Computed values

| Compound | Symmetry | Method | net magnetization [μ_B/atom] |
|---|---|---|---|
| tetragonal NaBe2BO4 | #121 | DFT-r2SCAN | 0.0 |